{"compound": "rutile-type PdF2", "space_group": "P42/mnm", "method": "DFT-r2SCAN", "root-mean-square displacement of Pd along one axis at 298 K [Å]": 0.084, "root-mean-square displacement of F along one axis at 298 K [Å]": 0.122}
{"compound": "La₂PtO₄", "space_group": "Cmce", "method": "DFT-r2SCAN", "remark": "without LO-TO splitting", "maximum zone-center phonon frequency (no LO-TO splitting) [cm⁻¹]": 606}
{"compound": "15R-ZnS", "method": "DFT-r2SCAN", "remark": "signs depend on the cell's orientation", "electro-optic coefficient r33 [pm/V]": -1.98, "electro-optic coefficient r13 [pm/V]": 0.93, "electro-optic coefficient r51 [pm/V]": 0.91, "electro-optic coefficient r22 [pm/V]": -0.29}
{"compound": "SrPdSn₃", "space_group": "I4mm", "method": "PBEsol+SOC", "ħω_ph at 50% of cumulative ρ(77 K) [meV]": 8.4}